[a collision-limit estimate on ωB97M-V//PBE0-D3(BJ)] gas-phase reaction TaF4I → TaF3I + F (remark: not checked against measurements): log₁₀ of the upper-bound high-pressure-limit rate coefficient in s⁻¹ at 200 °C = -43.7, log₁₀ of the upper-bound high-pressure-limit rate coefficient in s⁻¹ at 300 °C = -32.9, log₁₀ of the upper-bound high-pressure-limit rate coefficient in s⁻¹ at 400 °C = -25.4